Computed values

PBEsol gives orthorhombic MgZn<sub>5</sub>S<sub>6</sub> in C222 (with the lattice vectors of MgCd<sub>5</sub>S<sub>6</sub>) a transverse speed of sound in a polycrystal of 2.852 km/s and an elastic Debye temperature of 320.8 K. PBEsol predicts that tetragonal Ti<sub>4</sub>CoCu<sub>8</sub>Al<sub>3</sub> in P4/mmm has a transverse speed of sound in a polycrystal of 2.930 km/s and an elastic Debye temperature of 414.6 K. r2SCAN gives orthorhombic Cd<sub>3</sub>Hg<sub>2</sub>S<sub>5</sub> in Imm2 a transverse speed of sound in a polycrystal of 1.663 km/s and an elastic Debye temperature of 189.2 K. HISS predicts that Al2ZrO5 in Cmcm has a transverse speed of sound in a polycrystal of 4.378 km/s and an elastic Debye temperature of 654.8 K. HSE06 gives trigonal CMn2 in P-3m1 a transverse speed of sound in a polycrystal of 3.677 km/s and an elastic Debye temperature of 543.7 K. MACE-MPA-0 (machine-learned potential) gives orthorhombic AgCuIn<sub>2</sub>S<sub>4</sub> in Ama2 a transverse speed of sound in a polycrystal of 1.936 km/s and an elastic Debye temperature of 226.3 K. LDA predicts that monoclinic K<sub>2</sub>AgAuS<sub>2</sub> in C2/m has a transverse speed of sound in a polycrystal of 1.524 km/s and an elastic Debye temperature of 174.9 K. PBEsol predicts that Y3Co7Pd2 in R-3m has a transverse speed of sound in a polycrystal of 2.269 km/s and an elastic Debye temperature of 310.6 K. r2SCAN gives InGaB2N4 in I-42m a transverse speed of sound in a polycrystal of 4.919 km/s and an elastic Debye temperature of 775.6 K. HSE06 gives rhombohedral Gd<sub>2</sub>Rh<sub>3</sub>Al in R-3m a transverse speed of sound in a polycrystal of 2.201 km/s and an elastic Debye temperature of 280.8 K. PET-OMat-S (machine-learned potential) gives trigonal Cr<sub>6</sub>SnSi in P3 a transverse speed of sound in a polycrystal of 3.834 km/s and an elastic Debye temperature of 545.9 K. r2SCAN predicts that orthorhombic TaW<sub>7</sub> in Cmmm has a transverse speed of sound in a polycrystal of 2.804 km/s and an elastic Debye temperature of 368.7 K. PBEsol predicts that monoclinic SrGaTaO<sub>5</sub> in C2/c has a transverse speed of sound in a polycrystal of 2.781 km/s and an elastic Debye temperature of 387.6 K. SevenNet-l3i5 (machine-learned potential) gives trigonal Y<sub>2</sub>Pt<sub>4</sub>PbGa in P312 a transverse speed of sound in a polycrystal of 1.588 km/s and an elastic Debye temperature of 195.2 K. PBEsol gives monoclinic Cs<sub>2</sub>CaZn<sub>2</sub>S<sub>4</sub> in C2/m a transverse speed of sound in a polycrystal of 2.210 km/s and an elastic Debye temperature of 247.7 K. PBEsol predicts that InB4PSb4 in I-4 has a transverse speed of sound in a polycrystal of 3.378 km/s and an elastic Debye temperature of 418.3 K. HSE06 predicts that triclinic AlPO<sub>2</sub>Se<sub>2</sub> in P1 has a transverse speed of sound in a polycrystal of 2.444 km/s and an elastic Debye temperature of 288.1 K. HSE06 gives orthorhombic Nb<sub>2</sub>Pd in Fmmm a transverse speed of sound in a polycrystal of 2.627 km/s and an elastic Debye temperature of 344.4 K. PBEsol predicts that monoclinic K<sub>3</sub>BP<sub>2</sub> in C2/c has a transverse speed of sound in a polycrystal of 2.107 km/s and an elastic Debye temperature of 231.1 K. SevenNet-l3i5 (machine-learned potential) gives triclinic Cs<sub>2</sub>CaSnO<sub>4</sub> in P1 a transverse speed of sound in a polycrystal of 2.425 km/s and an elastic Debye temperature of 306.0 K. PBEsol gives rhombohedral Rb<sub>2</sub>KCu<sub>3</sub>P<sub>2</sub> in R-3m a transverse speed of sound in a polycrystal of 1.543 km/s and an elastic Debye temperature of 178.1 K. HSE06 gives tetragonal TiMnPd<sub>6</sub> in P4/mmm (at p = 10 GPa) a transverse speed of sound in a polycrystal of 2.546 km/s and an elastic Debye temperature of 352.3 K. PET-OMAD-S (machine-learned potential) gives hexagonal Hf<sub>3</sub>TiP<sub>4</sub> in P-6m2 (P-6m2 atomic arrangement with 50% mixed pairs) a transverse speed of sound in a polycrystal of 3.050 km/s and an elastic Debye temperature of 393.5 K. PBEsol gives orthorhombic Rb<sub>2</sub>Li<sub>2</sub>ZrS<sub>4</sub> in C222 a transverse speed of sound in a polycrystal of 1.913 km/s and an elastic Debye temperature of 213.0 K. PBEsol gives NiCrSb2 in P63/mmc (remark: not the ground state) a transverse speed of sound in a polycrystal of 2.326 km/s and an elastic Debye temperature of 293.8 K. r2SCAN predicts that tetragonal Fe<sub>7</sub>Pt<sub>3</sub>PdNi<sub>3</sub> in P4mm has a transverse speed of sound in a polycrystal of 2.635 km/s and an elastic Debye temperature of 375.6 K. PBEsol predicts that tetragonal Fe<sub>3</sub>Ni<sub>4</sub>Si in I4/mmm has a transverse speed of sound in a polycrystal of 3.282 km/s and an elastic Debye temperature of 496.1 K. PBEsol gives tetragonal HfTiZr<sub>4</sub>In<sub>4</sub> in P4/m a transverse speed of sound in a polycrystal of 2.711 km/s and an elastic Debye temperature of 321.3 K. PET-MAD-S 1.6 (machine-learned potential) predicts that orthorhombic Ag<sub>2</sub>CuAsSe<sub>4</sub> in Ama2 has a transverse speed of sound in a polycrystal of 1.248 km/s and an elastic Debye temperature of 146.1 K. HSE06 gives tetragonal HfCr<sub>4</sub>In<sub>3</sub> in P4/mmm (remark: doubtful: it relaxed to a cell whose proportions differ from the given one's by over 8%) a transverse speed of sound in a polycrystal of 1.918 km/s and an elastic Debye temperature of 238.2 K. r2SCAN gives monoclinic YCuS<sub>2</sub> in C2/m (with the lattice vectors of YCuSe<sub>2</sub>) a transverse speed of sound in a polycrystal of 2.764 km/s and an elastic Debye temperature of 318.0 K. PET-OMat-S (machine-learned potential) gives triclinic LaCoInGaBi in P1 a transverse speed of sound in a polycrystal of 1.515 km/s and an elastic Debye temperature of 172.9 K.